First-principles data

Task: estimate the B3LYP-D4/C-PCM result for the first transition state of Ga-Sb bond breaking in the wet etching of GaSb by aqueous OH⁻ (cluster model Ga(OH)2(H2O)-SbH2) (3 further explicit waters, etchant at 1 mol/L, hydrolysis; at this point: Ga-O forms and Ga-Sb breaks).
Answer: Ga–Sb distance to the leaving group 3.448 Å, imaginary-mode frequency νi (magnitude) 79 cm^-1, length of the partially formed Ga-O bond 1.996 Å and ∠(forming bond, bond to LG) 78 degrees